First-principles data

formula; case; functional; remark; ΔE_elec of the product complex vs. separated reactants [kJ mol⁻¹]
the aqueous cleavage of the Si-Ge bond of Si(OH)3-GeH3 (a cluster model of SiGe) by OH⁻ with N(CH3)4⁺; 3 further explicit waters, etchant at 1 mol/L, its parts already together, associative path; ωB97M-V/SMD//B3LYP-D4; this method missed its lab check; -172.8
aqueous cleavage of the Si-O bond of Si(OH)3-OB(OH)2 (a cluster model of borosilicate glass) by HF2⁻ with NH4⁺; 3 further explicit waters, etchant at 1 mol/L, its parts already together, associative path; ωB97M-V/SMD//B3LYP-D4; this method missed its lab check; -78.1
HF attack on a Ga(OH)2(H2O)-AsH2 cluster representing GaAs with Ga–As bond rupture in aqueous medium; 6 further explicit waters, etchant at 1 mol/L, a path on which the metal first binds the new group; ωB97M-V/SMD//B3LYP-D4; "this method missed its lab check; includes the metal's uptake of water; the metal may hold too few waters"; -97.3
H3PO4 attack on a Sn(OH)3-OSn(OH)3 cluster representing SnO2 with Sn–O bond rupture in aqueous medium; 1 further explicit water, etchant at 1 mol/L, a path on which the metal first binds the new group; ωB97M-V/SMD//B3LYP-D4; "this method missed its lab check; includes the metal's uptake of water; the metal may hold too few waters; forms with a further bridge, which can be much lower, were left out"; -109.1
aqueous cleavage of the Si-Si bond of Si(OH)3-SiH2PH2 (a cluster model of phosphorus-doped silicon) by water; 3 further explicit waters, in pure water, associative path; ωB97M-V/SMD//B3LYP-D4; this method missed its lab check; -143.5
the aqueous cleavage of the Ge-O bond of Ge(OH)3-OSiH3 (a cluster model of SiGe's oxide) by H3PO4; 2 further explicit waters, etchant at 1 mol/L, associative path; ωB97M-V/SMD//B3LYP-D4; this method missed its lab check; -45.5
In–N oxidation by Br2(aq) in InN modeled as the InCl2(H2O)-NH2 cluster; 3 further explicit waters, etchant at 1 mol/L, multistep oxidation; ωB97M-V/SMD//B3LYP-D4; "this method missed its lab check; includes the metal's uptake of water; the metal may hold too few waters"; -97.2
F⁻-induced Si–Si bond scission in the silicon model cluster Si(SiH3)(OH)2–SiH3 in water; no further explicit waters, etchant at 1 mol/L, associative path; ωB97M-V/SMD//B3LYP-D4; "this method missed its lab check; with so few waters the separated reactants lie too high, so the etchant seems too reactive"; -163.3
HF attack on a Hf(OH)3-OHf(OH)3 cluster representing HfO2 with Hf–O bond rupture in aqueous medium; 4 further explicit waters, etchant at 1 mol/L, a path on which the metal first binds the new group; ωB97M-V/SMD//B3LYP-D4; "this method missed its lab check; includes the metal's uptake of water; the metal may hold too few waters; forms with a further bridge, which can be much lower, were left out"; -213.9
breaking of the Si–P bond of cluster SiH2(OH)–PH2 (model of phosphorus-doped Si) by NH2O⁻ ions in water; 3 further explicit waters, etchant at 1 mol/L, associative path; ωB97M-V/SMD//B3LYP-D4; this method missed its lab check; -131.8
hydrolysis of WO2(OH)–OWO2OH (a cluster mimicking WO3) at the W–O bond promoted by NH3(aq); 3 further explicit waters, etchant at 1 mol/L, hydrolysis; ωB97M-V/SMD//B3LYP-D4; "this method missed its lab check; includes the metal's uptake of water; the metal may hold too few waters; forms with a further bridge, which can be much lower, were left out"; -140.9
hydrolysis of the Si–O bond in SiF3-OGa(OH)2(H2O) (gallium silicate cluster model) by water in aqueous solution; 3 further explicit waters, in pure water, associative path; ωB97M-V/SMD//B3LYP-D4; "this method missed its lab check; includes the metal's uptake of water; the metal may hold too few waters; forms with a further bridge, which can be much lower, were left out"; -81.5